Task: estimate the r²SCAN result for Sn-119 Moessbauer spectrometry of cubic Sn4Zn3CaO12 (Im-3, No. 204).
Answer: isomer shift (IS) at the Sn site relative to CaSnO3 or SnO2 0.04 mm/s, Sn quadrupole splitting 0.08 mm/s, main component V_zz of the EFG tensor at Sn -0.92 ×10²¹ V/m² and EFG asymmetry parameter η at the Sn site 0.00

Task: estimate the r²SCAN result for Sn-119 Moessbauer spectrometry of monoclinic SnIn2Au6 (C2/m, No. 12).
Answer: isomer shift (IS) at the Sn site relative to CaSnO3 or SnO2 2.25 mm/s, Sn quadrupole splitting -1.58 mm/s, main component V_zz of the EFG tensor at Sn 18.1 ×10²¹ V/m² and EFG asymmetry parameter η at the Sn site 0.58

Q: What does r²SCAN give for Sn-119 Moessbauer spectrometry of tetragonal SnNa6O5 (I4mm, No. 107)?
A: The isomer shift (IS) at the Sn site relative to CaSnO3 or SnO2 is 0.43 mm/s, the Sn quadrupole splitting is -0.38 mm/s, the main component V_zz of the EFG tensor at Sn is 4.64 ×10²¹ V/m² and the EFG asymmetry parameter η at the Sn site is 0.00.

Task: estimate the r2SCAN+rVV10 result for the 119Sn Mössbauer spectrum of Ag2SnTeSe2 (Cmc21).
Answer: isomer shift (IS) at the Sn site relative to CaSnO3 or SnO2 1.83 mm/s, Sn quadrupole splitting 0.90 mm/s, main component V_zz of the EFG tensor at Sn -9.89 ×10²¹ V/m² and EFG asymmetry parameter η at the Sn site 0.79

Q: What does r²SCAN give for the 119Sn Mössbauer spectrum of Pt2Zn3Sn2 (P63/mmc)?
A: The isomer shift (IS) at the Sn site relative to CaSnO3 or SnO2 is 1.78 mm/s, the Sn quadrupole splitting is 0.15 mm/s, the main component V_zz of the EFG tensor at Sn is -1.80 ×10²¹ V/m² and the EFG asymmetry parameter η at the Sn site is 0.00.

Task: estimate the r²SCAN result for Sn-119 Moessbauer spectrometry of tetragonal SnRh2SrP (P4/nmm, No. 129).
Answer: isomer shift (IS) at the Sn site relative to CaSnO3 or SnO2 1.70 mm/s, Sn quadrupole splitting 1.08 mm/s, main component V_zz of the EFG tensor at Sn -13.1 ×10²¹ V/m² and EFG asymmetry parameter η at the Sn site 0.00

Task: estimate the r²SCAN result for Sn-119 Moessbauer spectrometry of hexagonal ordered Hf2Sn0.5Ge0.5N (P-6m2, No. 187).
Answer: isomer shift (IS) at the Sn site relative to CaSnO3 or SnO2 1.94 mm/s, Sn quadrupole splitting 1.91 mm/s, main component V_zz of the EFG tensor at Sn -23.1 ×10²¹ V/m² and EFG asymmetry parameter η at the Sn site 0.00

Q: What does r²SCAN give for Sn-119 Moessbauer spectrometry of hexagonal SnP3O9 (P-6c2, No. 188)?
A: The isomer shift (IS) at the Sn site relative to CaSnO3 or SnO2 is 2.34 mm/s, the Sn quadrupole splitting is 0.33 mm/s, the main component V_zz of the EFG tensor at Sn is -3.98 ×10²¹ V/m² and the EFG asymmetry parameter η at the Sn site is 0.00.

Task: estimate the r2SCAN+rVV10 result for the 119Sn Mössbauer spectrum of Cs3CaSn2Br9 (P-3m1).
Answer: isomer shift (IS) at the Sn site relative to CaSnO3 or SnO2 4.16 mm/s, Sn quadrupole splitting 0.00 mm/s, main component V_zz of the EFG tensor at Sn 0.052 ×10²¹ V/m² and EFG asymmetry parameter η at the Sn site 0.00

Task: estimate the r2SCAN+rVV10 result for Sn-119 Moessbauer spectrometry of monoclinic SnAgCsBr4 (P21/m, No. 11).
Answer: isomer shift (IS) at the Sn site relative to CaSnO3 or SnO2 3.66 mm/s, Sn quadrupole splitting 1.20 mm/s, main component V_zz of the EFG tensor at Sn -13.8 ×10²¹ V/m² and EFG asymmetry parameter η at the Sn site 0.53

Task: estimate the r²SCAN result for Sn-119 Moessbauer spectrometry of hexagonal SnTiSe2 (P63/mmc, No. 194).
Answer: isomer shift (IS) at the Sn site relative to CaSnO3 or SnO2 3.12 mm/s, Sn quadrupole splitting -0.96 mm/s, main component V_zz of the EFG tensor at Sn 11.5 ×10²¹ V/m² and EFG asymmetry parameter η at the Sn site 0.00

Task: estimate the r²SCAN result for the 119Sn Mössbauer spectrum of LaFeSn (P4/nmm).
Answer: isomer shift (IS) at the Sn site relative to CaSnO3 or SnO2 1.72 mm/s, Sn quadrupole splitting 0.18 mm/s, main component V_zz of the EFG tensor at Sn -2.12 ×10²¹ V/m² and EFG asymmetry parameter η at the Sn site 0.29

Task: estimate the r2SCAN+rVV10 result for Sn-119 Moessbauer spectrometry of monoclinic SnBi4S7 (Cm, No. 8).
Answer: isomer shift (IS) at the Sn site relative to CaSnO3 or SnO2 3.68 mm/s, Sn quadrupole splitting 0.20 mm/s, main component V_zz of the EFG tensor at Sn -2.45 ×10²¹ V/m² and EFG asymmetry parameter η at the Sn site 0.11

Q: What does r²SCAN give for Sn-119 Moessbauer spectrometry of tetragonal Sn2GaV5 (I4/mcm, No. 140)?
A: The isomer shift (IS) at the Sn site relative to CaSnO3 or SnO2 is 1.61 mm/s, the Sn quadrupole splitting is -0.88 mm/s, the main component V_zz of the EFG tensor at Sn is 10.6 ×10²¹ V/m² and the EFG asymmetry parameter η at the Sn site is 0.23.

Q: What does r²SCAN give for Sn-119 Moessbauer spectrometry of tetragonal SnGaAu5 (P4/mmm, No. 123)?
A: The isomer shift (IS) at the Sn site relative to CaSnO3 or SnO2 is 2.44 mm/s, the Sn quadrupole splitting is -0.50 mm/s, the main component V_zz of the EFG tensor at Sn is 6.04 ×10²¹ V/m² and the EFG asymmetry parameter η at the Sn site is 0.00.

Task: estimate the r²SCAN result for Sn-119 Moessbauer spectrometry of rhombohedral Al3SnB4O12 (R32, No. 155).
Answer: isomer shift (IS) at the Sn site relative to CaSnO3 or SnO2 2.75 mm/s, Sn quadrupole splitting 0.35 mm/s, main component V_zz of the EFG tensor at Sn -4.27 ×10²¹ V/m² and EFG asymmetry parameter η at the Sn site 0.00